Calculated properties

r²SCAN predicts that Mn3GaN (Pm-3m, #221) (ε_biax = -0.8% in the (001) plane) has a density of states within about 0.2 eV of the Fermi energy of 0.742 states/eV per atom, a degree of spin polarisation around E_F of -33.69 % and a largest local spin magnetic moment μ_spin of 2.832 μ_B. In the lab, unstrained Mn3GaN (cubic, Pm-3m) shows an ordered moment of 2.34 μB (for Mn, 4.2 K).

rev-vdW-DF2 predicts that WReSe4 (P-6m2) has a density of states within about 0.2 eV of the Fermi energy of 0.583 states/eV per atom, a degree of spin polarisation around E_F of 12.46 % and a largest local spin magnetic moment μ_spin of 0.348 μ_B.